DFT results

Crystal	Space group	System	Theory	Lattice strain perpendicular to the (0001) planes [%]
lanthanum yttrium oxide	P-3m1	biaxial ε_∥ = +1.2%, (0001) plane	LDA	-1.682